Computed values

We ran HSE06-D3(BJ)//r2SCAN+rVV10 on the reaction Cl* + H* → HCl(g) (recombinative desorption; both atoms leave one Ge atom) with both atoms from the first of two neighbouring top atoms that aren't dimerised (GeH-Cl and GeH-H) on otherwise H-passivated Ge(001) 2×1 strained +1.5% in plane (in-plane supercell area 2.64 nm²) (remark: r2SCAN+rVV10 missed its lab check on barriers) and found that its activation energy barrier (E<sub>a</sub>) is 2.02 eV and its E<sub>b</sub>,rev referenced to the adsorbed products is 0.75 eV.
We ran transition-state theory with Eckart tunneling on ωB97M-V//ωB97X-D3(BJ) on the silyl-transfer reaction SiH<sub>2</sub>Cl<sub>2</sub> + Si<sub>2</sub>H<sub>6</sub> → SiH<sub>3</sub>SiH<sub>2</sub>Cl + SiH<sub>3</sub>Cl in the gas phase (remark: not checked against measurements) and found that its log10(k<sub>∞</sub>/k<sub>coll</sub>) at 100 °C is -37.4, its log10(k<sub>∞</sub>/k<sub>coll</sub>) at 200 °C is -30.6, its log10(k<sub>∞</sub>/k<sub>coll</sub>) at 300 °C is -26.1 and its log10(k<sub>∞</sub>/k<sub>coll</sub>) at 400 °C is -22.9.
We ran LAK + Landauer transport on the asymmetric 48.6° grain boundary (2 -5 0)/(-14 -1 8) (Σ87) in bcc Mo (remark: the same calculation in r2SCAN missed its lab check) and found that its resistance-area product is 0.942 fΩ m², its mean probability of electron backscattering into the (2 -5 0) grain for incidence from that grain is 52.9 %, its mean probability of electron backscattering into the (-14 -1 8) grain for incidence from that grain is 51.9 % and its specific Landauer conductance (per unit area) is 0.5568 ×10¹⁵ S/m².
When the initial uptake of MoF6 with no inhibitor on Cu2O(100) with 5.6 bridging OH per nm² (a model of copper's native oxide) versus amorphous Si3N4 with 4.3 NH2 and 4.3 NH per nm² (precursor supplied at 10 Pa) is calculated with transition-state theory on r2SCAN+rVV10 (no better than guessing on published processes) (remark: this method missed its lab check on sticking probabilities; first steps on ideal surfaces, not a film's selectivity; one patch of a glass that a learned potential made; the slab has a lower form; this approach missed its lab check on selectivity), the decades of uptake selectivity, oxidised Cu over Si<sub>3</sub>N<sub>4</sub>, at 250 °C is 0.2, the decades of uptake selectivity, oxidised Cu over Si<sub>3</sub>N<sub>4</sub>, at 400 °C is 1.0 and the decades of uptake selectivity, oxidised Cu over Si<sub>3</sub>N<sub>4</sub>, at 550 °C is 1.7.
We ran optB88-vdW//r2SCAN+rVV10 on the reaction Mo(CO)6 → Mo(CO)5* + CO at a full inhibitor layer of trichloro(propyl)silane (bound by Si(nPr)Cl3 + H* → SiC3H7Cl2* + HCl; 2.7 per nm²) on amorphous Al<sub>2</sub>O<sub>3</sub> with 7.2 OH/nm² (in-plane cell area 1.11 nm²) (remark: not checked against measurements; a higher saddle may lie on the way; one patch of a glass that a learned potential made; the slab has a lower form) and found that its apparent activation energy relative to the separated reactants is 2.48 eV and its activation energy E<sub>a</sub> referenced to the adsorbed state is 3.44 eV.
We ran r2SCAN+rVV10 on the anatase polymorph of TiO<sub>2</sub> with substitution of 1 Ti by Be and 2 O by F in every 16 formula units (lowest-energy configuration found, zero stress, space group P1, axes of the ideal anatase cell with a ≤ b) (remark: this method missed its lab check; the cell is polar, so this may be a frozen ferroelectric's response) and found that its frequency of the a-polarised soft phonon is 237 1/cm, its soft-mode frequency along the b axis is 260 1/cm, its soft-mode wavenumber along c is 339 1/cm, its relative weight of the soft mode in the phonon part of the permittivity (E ∥ a) is 0.15, its ratio of the soft-mode dielectric strength to the ionic permittivity along b is 0.20 and its proportion of the ionic dielectric response along c arising from the soft phonon is 0.14.
When a C atom (in C3H10N, which has no bond to the surface; bonded to 3 H and N) of reacted HNEtMe (turned into C3H10N (with H from the slab, with no bond to the surface)) on α-quartz SiO2(0001) with 9.7 geminal silanols per nm² (coverage 0.70 per nm²) is calculated with PBEsol ΔSCF on r2SCAN+rVV10 geometries (remark: not checked against measurements; other products may be lower), the core-level C 1s binding-energy shift (relative to C bonded to 3 H and N in gaseous HNEtMe) is 0.97 eV.
We ran r2SCAN ΔSCF on r2SCAN+rVV10 geometries on a C atom (bonded to 3 H and Si; one of 12 alike) of gaseous bis(bis(trimethylsilyl)amido)tin (Sn(hmds)2) (free gas-phase molecule) and found that its E<sub>B</sub>(C 1s) (E<sub>vac</sub> = 0, calibrated to one experimental line) is 289.36 eV, its C 1s binding energy shift relative to C bonded to 4 H in gas-phase CH<sub>4</sub> is -1.48 eV, its C 1s BE shift, initial-state part (reference: C bonded to 4 H in gas-phase CH<sub>4</sub>) is -0.29 eV and its C 1s core-level shift minus its initial-state part, relative to C bonded to 4 H in gas-phase CH<sub>4</sub> is -1.19 eV.
We ran PBEsol on a single Mo adatom on one layer of pseudomorphic Mo on Ta(110) (remark: not checked against measurements; the added element's arrangement is assumed) and found that its surface migration energy by the hopping mechanism, easiest direction is 0.690 eV and its E<sub>a</sub> for exchange with a surface atom is 1.271 eV.
When a H–vacancy defect pair (H<sub>i</sub>–V<sub>As</sub>) in CuAu-I ordered InGaAs<sub>2</sub> in P-4m2 (In and Ga in alternate (001) planes (the real alloy is mostly random), charge 0, Cs symmetry, local vibrational mode: the 3rd highest of 3, a bend or wag of H across its bond to Ga) is calculated with PBEsol at r2SCAN's lattice (remark: the structure may be metastable in r2SCAN), the harmonic mode frequency ω (64-site supercell, Brillouin zone sampled at one point) is 489 1/cm.
We ran LC-ωPBE-D3(BJ)/SMD//B3LYP-D4 on H<sub>2</sub>SO<sub>4</sub>-promoted Si–N hydrolysis of the silicon nitride model cluster Si(OH)<sub>3</sub>-NH<sub>2</sub> in water (1 M pre-complexed etchant, +3 explicit H2O, associative route) (remark: this method missed its lab check; the change with temperature is unreliable; ωB97M-V's Si-N barriers are far below those from measured etch rates) and found that its log10 of the reaction rate per bond in 1/s from the Eyring equation at 80 °C with the preassociated etchant complex at 1 M is 8.0 and its log10 of the reaction rate per bond in 1/s from the Eyring equation at 160 °C with the preassociated etchant complex at 1 M is 9.1.
When the reaction SiMe3Cl → SiC3H9* + Cl* (SiMe3Cl = chlorotrimethylsilane) on clean (100) surface of TiN (lateral cell area 1.16 nm², under 10 Pa of gas) is calculated with transition-state theory on rev-vdW-DF2//r2SCAN+rVV10 (remark: this method missed its lab check on sticking probabilities; its electronic state is in doubt; with estimated vibrations), the log10 of the net rate per site in s⁻¹ at 150 °C, for this reaction in the absence of competing ones is -6.5, the log10 of the net rate per site in s⁻¹ at 250 °C, for this reaction in the absence of competing ones is -5.3, the log10 of the net rate per site in s⁻¹ at 350 °C, for this reaction in the absence of competing ones is -4.6 and the log10 of the net rate per site in s⁻¹ at 450 °C, for this reaction in the absence of competing ones is -4.8.
We ran ωB97M-V//ωB97X-D3(BJ) on gas-phase dissociative attachment (e + SiCl<sub>3</sub>(NCO) → NCO + SiCl<sub>3</sub>⁻) (remark: not checked against measurements) and found that its thermodynamic energy threshold E<sub>thr</sub> at 0 K is 2.08 eV.
When gaseous GaH(NH2) (name: amidohydridogallium) is calculated with ωB97M-V without VV10//ωB97X-D3(BJ) (remark: not checked against measurements), the isotropic static electronic polarizability is 6.94 Å³.
When the gas-phase reaction SiH3(tBu) → SiH3 + tBu is calculated with ωB97M(2)//PBE0-D3(BJ), the bond dissociation enthalpy at 298 K is 337.9 kJ/mol.
We ran harmonic transition-state theory on r2SCAN+rVV10//rev-vdW-DF2 on scission of surface-bound Al(CH<sub>3</sub>)<sub>3</sub>Cl into surface-bound Al(CH<sub>3</sub>)<sub>2</sub>Cl and CH<sub>3</sub> on W(110) (remark: the same calculation in rev-vdW-DF2 missed its lab check on barriers; the barrier may be far too high, as the path may not begin at the reactant's lowest pose; the path may not begin at the reactant's pose) and found that its base-10 logarithm of the per-site reverse rate constant in s⁻¹ at 300 °C and unit coverages is -4.3.
When the gas-phase reaction AlMeCl2(NMe3) → AlMeCl2 + NMe3 is calculated with a collision-limit estimate on r2SCAN-D4//PBE0-D3(BJ) (remark: not checked against measurements), the upper bound on log10(k∞/s⁻¹) at 200 °C is 1.9, the upper bound on log10(k∞/s⁻¹) at 300 °C is 4.8 and the upper bound on log10(k∞/s⁻¹) at 400 °C is 6.8.
We ran r2SCAN with HSE06 band edges on Na substituting for B in cubic boron monoarsenide in F-43m and found that its most positive stable charge state is 1 e and its lowest value of q among the stable charge states is -2 e.
We ran RPBE ΔSCF on r2SCAN+rVV10 geometries on a surface Cu atom (bonded to 9 Cu, and to Si of the adsorbate; level with the adsorbate-free surface's top heavy atom; Cu-Cu 2.47 to 2.57 Å, Cu-adsorbate Si 2.27 Å) beside reacted SiHCl3 (split into Cl2HSi (on Cu) and Cl (on Cu)) on clean Cu(111) surface (adsorption density 1.14 nm⁻²) (remark: its lab check passed, but had no case like this; other products may be lower) and found that its Cu 2p3/2 binding energy (referenced to the Fermi level, calibrated to one measured line) is 933.11 eV and its Cu 2p3/2 chemical shift referenced to the substrate's own Cu 2p3/2 line is 0.30 eV.
We ran B2GP-PLYP-D3(BJ)//ωB97X-D3(BJ) on the gas-phase ion-pair formation e⁻ + LaH(vinyl)2 → La(vinyl)2⁺ + H⁻ + e⁻ (remark: not checked against measurements) and found that its thermodynamic energy threshold E<sub>thr</sub> at 0 K is 7.15 eV.
We ran ωB97M-V with measured sublimation enthalpies and rev-vdW-DF2's formation energy of the solid on the reaction 1/2 [Al(N(CH3)2)3]2(g) + RuO4(g) + 11/2 H2(g) → RuAl(s) + 3 HN(CH3)2(g) + 4 H2O(g) (remark: this method missed its lab check) and found that its enthalpy of reaction at 298 K is -8.92 eV.
We ran ωB97M-V without VV10//ωB97X-D3(BJ) on gaseous RhH(OAc)2 (name: bis(acetato)hydridorhodium) and found that its net dipole moment is 0.56 D.
We ran rev-vdW-DF2 on HMe-amd adsorbed on Al/Ir-terminated IrAl(110) (HMe-amd: N,N'-dimethylacetamidine) and found that its minimum bond length from adsorbed-species nitrogen to surface aluminum is 1.99 Å, its minimum bond length from adsorbed-species nitrogen to surface iridium is 2.21 Å, its minimum bond length from adsorbed-species carbon to surface iridium is 2.15 Å, its longest carbon-nitrogen bond length in the adsorbate is 1.55 Å and its intramolecular C–C bond length of the adsorbed species is 1.53 Å.
When the gas-phase reaction InCl2I → InClI + Cl is calculated with a collision-limit estimate on PBE0-D3(BJ) (remark: not checked against measurements), the upper bound on log10(k∞/s⁻¹) at 200 °C is -21.2, the upper bound on log10(k∞/s⁻¹) at 300 °C is -14.5 and the upper bound on log10(k∞/s⁻¹) at 400 °C is -9.8.
We ran harmonic transition-state theory on optB88-vdW//rev-vdW-DF2 on dissociation of adsorbed SiCl<sub>2</sub>I into adsorbed SiCl<sub>2</sub> and an adsorbed I atom on Si-terminated MnP-type RhSi(011) (axes b < a < c) (remark: the same calculation in rev-vdW-DF2 missed its lab check on barriers) and found that its log10(k<sub>f</sub>/s⁻¹) at 200 °C is 12.1, its log10(k<sub>f</sub>/s⁻¹) at 300 °C is 12.1, its log10(k<sub>f</sub>/s⁻¹) at 400 °C is 12.1 and its base-10 logarithm of the per-site reverse rate constant in s⁻¹ at 300 °C and unit coverages is 7.4.
We ran r2SCAN on the (11-20) surface of germanium monotelluride (GeTe) in R3m (polar rhombohedral structure, 16.8 Å slab, with a stepped cut in a cell of 6.08 × 8.81 Å at 94°, for the Te atom 2.02 Å below the outermost atom) and found that its Bader charge is -0.39 e and its minimum Te-Ge distance is 2.744 Å.
We ran r2SCAN on a free-standing 0.68 nm thick (110) film of WSi2 in I4/mmm (3 atomic layers, 300 K, current along [1-1-1], by projection on atomic spheres) and found that its G<sub>layer</sub>/G<sub>total</sub> (ballistic, layer 1 from the top, W/Si) is 40.1 % and its G<sub>layer</sub>/G<sub>total</sub> (ballistic, layer 2 from the top, W/Si) is 19.8 %.
When a slab model of the monoclinic HfO<sub>2</sub> (011) surface (P21/c, free-standing, 3 cation layers) (clean surface) is calculated with r2SCAN+rVV10 (remark: not checked against measurements), the γ<sub>surf</sub> (mean of both faces) is 2.09 J m⁻², the energy above the bulk monoclinic (P21/c) polymorph is 1622.4 meV per cation and the vacuum-level difference ΔE<sub>vac</sub> between the two sides (absolute value) is 0.65 eV.
We ran RPBE//r2SCAN+rVV10 on the reaction aniline → C6H6N* + H* (by C-H scission) on clean Ir(111) surface (in-plane cell area 1.02 nm²) (remark: r2SCAN+rVV10 missed its lab check on barriers) and found that its activation energy E<sub>a</sub> referenced to the adsorbed state is 1.20 eV and its apparent activation energy relative to the separated reactants is 0.93 eV.
When V_Zn in IGZO (ZnInGaO<sub>4</sub>) in R3m (ordered approximant, net defect charge -2 e, 1×10²⁶ defects/m³, e-ph scattering omitted) is calculated with PBEsol (partly with r2SCAN force constants) + T-matrix and Boltzmann transport (remark: the same calculation in r2SCAN missed its lab check on dopants that give free carriers; the defect's scattering is probably a little low; the real, disordered material conducts heat much less well; a lower structure may have been missed; this charge state may not be the stable one), the average inverse relaxation time for phonon-defect scattering at 0.5 THz is 0.064 ns⁻¹, the average inverse relaxation time for phonon-defect scattering at 1 THz is 1.0 ns⁻¹, the average inverse relaxation time for phonon-defect scattering at 1.5 THz is 6.3 ns⁻¹, the average inverse relaxation time for phonon-defect scattering at 2 THz is 29 ns⁻¹, the average inverse relaxation time for phonon-defect scattering at 3 THz is 65 ns⁻¹ and the average inverse relaxation time for phonon-defect scattering at 4 THz is 85 ns⁻¹.
When the reaction Hf(NMe2)4 → C8H23HfN4* + H* (by C-H scission; Hf(NMe2)4 = tetrakis(dimethylamido)hafnium) at a full inhibitor layer of acetic acid (bound by AcOH → C2H3O2* + ½ H2; 6.8 per nm²) on clean Co(0001) surface (lateral cell area 1.47 nm², under 10 Pa of gas) is calculated with transition-state theory on optB88-vdW//r2SCAN+rVV10 (remark: not checked against measurements; a product has no bond to the surface, and might desorb; assumes that the H is carried off; the inhibitors move aside, over an unknown barrier; with estimated vibrations), the log10 of the net rate per site in s⁻¹ at 150 °C, for this reaction in the absence of competing ones is -19.0, the log10 of the net rate per site in s⁻¹ at 250 °C, for this reaction in the absence of competing ones is -16.4 and the log10 of the net rate per site in s⁻¹ at 350 °C, for this reaction in the absence of competing ones is -14.6.
When the reaction NH2* + toluidine → C7H8N* + NH3 (toluidine = p-toluidine) on amorphous Si<sub>3</sub>N<sub>4</sub> with surface densities of 4.3 NH<sub>2</sub> and 4.3 NH per nm² (in-plane cell area 1.16 nm²) is calculated with optB88-vdW//r2SCAN+rVV10 (remark: r2SCAN+rVV10 missed its lab check on barriers; crowded by its periodic images; its edge-sharing tetrahedra may be unusually reactive; one patch of a glass that a learned potential made; the slab has a lower form), the activation energy E<sub>a</sub> referenced to the adsorbed state is 1.73 eV and the apparent activation energy relative to the separated reactants is 0.74 eV.